The point defect $\mathrm{Vac_{As}}$ in monoclinic Na$_{3}$Cd$_{2}$AsO$_{6}$ (space group C2/m, #12) was studied in HSE06, where its transition level (2-/4-) above E$_{v}$ equals 2.46 eV, its transition level (2-/4-) below E$_{c}$ equals 0.51 eV, its transition level (4-/5-) above E$_{v}$ equals 2.96 eV and its transition level (4-/5-) below E$_{c}$ equals 0.00 eV.
Within DD-RSH-CAM, the point defect $\mathrm{H_{i}}$ in tetragonal Pr$_{2}$O$_{2}$Te (space group I4/mmm, #139) (remark: 4f levels left out) is found to have a transition level (+/-) above E$_{v}$ of 1.08 eV and a transition level (+/-) below E$_{c}$ of 1.59 eV.
Within PBE0, $\mathrm{Sb_{Ge}}$-$\mathrm{Vac_{Ge}}$ in rutile GeO$_{2}$ (remark: v_Ge can rearrange into a lower defect) is found to have an E$_{bind}$ (energy cost of separating the pair) for ($\mathrm{Sb_{Ge}}$-$\mathrm{Vac_{Ge}}$)$^{2-}$ formed from $\mathrm{Sb_{Ge}}^{+}$ + $\mathrm{Vac_{Ge}}^{3-}$ of 1.73 eV.
Within r2SCAN, rhombohedral Fe$_{3}$AlGe(0001) (space group R$\bar{3}$m, #166) (terminated by half a layer of Ge over Fe$_{3}$Al) is found to have a specific surface energy of 1.61 J/m^2.